Task: estimate the transition-state theory with Eckart tunneling on PW6B95-D3(BJ)//ωB97X-D3(BJ) result for the gas-phase reaction HfCpCl3 + SiH(OSiH3)3 → HfHCl3 + Si(OSiH3)3(cyclo[CHCHCHCHCH]) (second reactant: a molecular model of a hydride; surface modeled: silica) (remark: not checked against measurements; another of the model's groups binds in the highest saddle, which may lie too low).
Answer: log10(k∞/cm³ molecule⁻¹ s⁻¹) at 100 °C -36.4, log10(k∞/cm³ molecule⁻¹ s⁻¹) at 200 °C -31.5, log10(k∞/cm³ molecule⁻¹ s⁻¹) at 300 °C -28.9 and log10(k∞/cm³ molecule⁻¹ s⁻¹) at 400 °C -27.1

Task: estimate the PBEsol on r2SCAN geometries result for copper substituting for carbon (Cu_C) in Ti3SiC2 [P6_3/mmc, no. 194] (remark: not checked against measurements).
Answer: solution energy of Cu relative to bulk Cu and diamond 4.79 eV

Task: estimate the r2SCAN+rVV10 result for Pt ad-cluster of 4 atoms on a freestanding MoS2 sheet one layer thick, lacking one in 16 of its top S atoms (lowest-energy geometry found, no chemical reaction with the support) (remark: this method missed its lab check; each separated part has a vacancy of its own).
Answer: cluster binding energy per atom vs. separated adatoms on the surface (positive = bound) -1.15 eV, energy cost of splitting off one atom as an isolated adatom -1.09 eV and reaction energy for dissociation into adsorbed fragments of 2 and 2 atoms 0.13 eV

Q: What does DFT-LDA give for Al- and Nb-codoped o-ZrO2 (Pca2₁), Al at 12.5% and Nb at 12.5% of the cation sublattice (relaxed lattice parameters and positions (zero stress), one Zr24Al4Nb4O64 SQS, no configurational averaging) (remark: not checked against measurements; uncertain, as one strain is very soft)?
A: The K_VRH is 174 GPa and the GH is 84 GPa.

Task: estimate the LAK on r2SCAN geometries result for a Zn atom (neighbours O at 1.98, 1.99, 2.03, 2.07 and 2.20 Å; nearest metal Zn at 2.78 Å; 4.38 Å from the defect) at interstitial H (charge 0; as H on metal; nearest metals Zn at 1.7 Å, Zn at 1.8 Å, Zn at 2.5 Å, Zn at 3.1 Å and In at 3.3 Å) in amorphous In-Zn oxide (In:Zn = 1:2) (remark: a learned potential made the glass; the structure isn't a minimum in HSE06; this form is never the stable one in HSE06).
Answer: s-like net spin within the atom's PAW radius -0.003 electrons, np↑ − np↓ within the atomic PAW sphere 0.002 electrons and l = 2 spin population in the atom's PAW augmentation sphere 0.022 electrons

Task: estimate the CCSD(T)//ωB97X-D3(BJ) result for the gas-phase dissociative ionization e⁻ + PtBr(CO) → PtBr + CO⁺ + 2 e⁻ (remark: not checked against measurements).
Answer: 0 K thermochemical threshold energy 16.50 eV

Task: estimate the detailed balance with unit sticking on RPBE//rev-vdW-DF2 result for CH3NH2 adsorbed on Si-terminated ZrSi2(021) (axes c < a < b) (remark: the same calculation in rev-vdW-DF2 missed its lab check on binding energies).
Answer: log10 of the rate constant for desorption in s⁻¹ at 200 °C 12.9, log10 of the rate constant for desorption in s⁻¹ at 300 °C 13.5 and log10 of the rate constant for desorption in s⁻¹ at 400 °C 13.9

Task: estimate the r2SCAN on r2SCAN+rVV10 geometries result for a Mo atom (bonded to 2 O and 2 Cl, and to O of the surface) of intact adsorbed MoO2Cl2 on (100) surface of Si0.5Ge0.5 with each dimer capped by OH at silicon and H at germanium, the groups alternating sides along the row (coverage = 0.82/nm2) (remark: one random arrangement of the alloy; at best metastable, as a reacted form is lower; less sure, as electrons probably drifted into a level that the hole pulls down).
Answer: Q_Bader of Mo (final state, incl. core-hole charge) 2.10 e and increase in the adsorbate's Bader electron population with the core hole (an overestimate of the charge transfer) 0.73

Task: estimate the DFT-LDA result for charge-compensated Gd/Ti co-doped polar orthorhombic HfO2 (Pca2_1) with Gd on 12.5% and Ti on 6.25% of cation sites and vacancies on 3.12% of O sites (no applied stress, random alloy modelled by one Hf26Gd4Ti2O62 SQS, single-domain, axis convention: 1 the longest axis, 3 parallel to P on the fluorite-referenced branch) (remark: not checked against measurements; the polar phase is strongly distorted).
Answer: piezoelectric tensor component e33 -0.69 C/m², piezoelectric tensor component e31 -0.37 C/m², piezoelectric tensor component e32 -0.53 C/m², piezoelectric tensor component e15 0.11 C/m² and piezoelectric tensor component e24 0.75 C/m²

Q: What does HSE06 ΔSCF on r2SCAN geometries give for a Zn atom (with a share of the trapped electrons; neighbours O at 2.08, 2.08, 2.08 and 2.30 Å; nearest metal Zn at 2.53 Å; 1.79 Å from the defect) at an O vacancy holding one H (charge -1; as H on metal; the missing O was bonded to 3 In and 1 Zn; nearest metals Zn at 1.5 Å, Zn at 1.7 Å, Zn at 1.8 Å, Zn at 2.4 Å and Zn at 3.2 Å) in InGaZnO4 with an amorphous structure (remark: not checked against measurements; a learned potential made the glass; metals trap two of the electrons, and in HSE06 such forms are almost never as stable as charge +1; includes a lasting rearrangement of the glass; without the cell's charged background, about 0.2 eV higher per unit of positive charge)?
A: The Zn 2p BE shift vs. mean Zn BE of the defect-free film is -0.07 eV.

Task: estimate the PBE0-D3(BJ) result for gaseous AsHMe2.
Answer: R(As-H), central atom-ligand 1.523 Å, R(As-C), central atom-ligand 1.967 Å, IAO net atomic charge on the central arsenic atom 0.38 e and q(As) of the central atom from Bader analysis 0.86 e

Task: estimate the optB88-vdW//rev-vdW-DF2 result for the bond-breaking step MoO2Cl2* → MoOCl2* + O* on hydrogen-precovered molybdenum (110), 10.7 H nm⁻² (slab cell with a surface area of 1.12 nm²) (remark: the same calculation in rev-vdW-DF2 missed its lab check on clean surfaces' barriers; the layer rearranges into a higher form than its reference, and a lower one may exist; it may split as it lands).
Answer: forward activation barrier from the adsorbed reactant 0.22 eV

Q: What does r2SCAN-D4//PBE0-D3(BJ) give for the gas-phase reaction Ge(NMe2)2 → GeH(NMe2) + MeN=CH2 (remark: not checked against measurements; the saddle lies below the separated products)?
A: The ΔH‡_298K for a single step is 141.5 kJ mol⁻¹.

Q: What does ωB97M-V//ωB97X-D3(BJ) (ωB97X-V for some structures) give for the gas-phase reaction Ru(C6H6) + Si(NH2)4 → RuH(NHSi(NH2)3)(C6H6) (second reactant: a molecular model of an amino group; surface modeled: silicon nitride) (remark: another of the model's groups binds in the highest saddle, which may lie too low)?
A: The Eckart transmission coefficient at 100 °C for the highest-energy transition state of the singlet path is 1, the Eckart transmission coefficient at 200 °C for the highest-energy transition state of the singlet path is 1, the Eckart transmission coefficient at 300 °C for the highest-energy transition state of the singlet path is 1 and the Eckart transmission coefficient at 400 °C for the highest-energy transition state of the singlet path is 1.

Task: estimate the rev-vdW-DF2//r2SCAN+rVV10 result for the removal of one surface atom as SiH4(g) on rearranged form of bare C54-TiSi2(001), after adsorbing 23.0 H per nm² (1.57 nm² slab cell) (remark: not checked against measurements; a rebuilt layer, which a real surface needn't reach; an upper bound).
Answer: lowest-energy removal cost among the sites examined, any ligands taken off the surface 0.84 eV

Q: What does r2SCAN+rVV10 on rev-vdW-DF2 geometries give for an ordered monolayer of the phosphonic acid C18H39O3P (R-PO(OH)2 → RPO3H* + ½ H2, R = octadecyl) on unmodified silver (111) (Γ = 4.63 molecules nm⁻², 1/cell) (remark: this kind of calculation missed its lab check; such changes were mostly too negative)?
A: The ΔΦ is -0.71 eV.